MACE-MPA-0 (machine-learned potential) predicts that trigonal TiTa2C3 (space group P-3m1, No. 164) has a formation energy of -0.77 eV per atom.